First-principles data

At the r2SCAN meta-GGA level, Al on the Ga site adjacent to a N self-interstitial in wurtzite GaN (charge +2, C1 symmetry, local vibrational mode: the 8th highest of 8, in a phonon gap) shows a mode kinetic energy fraction on the defect Al of 0.45, a squared amplitude of the normalised mass-weighted eigenvector on one N atom at a distance of 1.86 Å from the defect Al of 0.08, a squared amplitude of the normalised mass-weighted eigenvector on one N atom at a distance of 1.85 Å from the defect Al of 0.08, a fractional contribution to the mode kinetic energy from a Ga atom in the neighbourhood of the defect of 0.08 and a tilt of the defect Al atom's oscillation direction away from the c-axis of 84 °.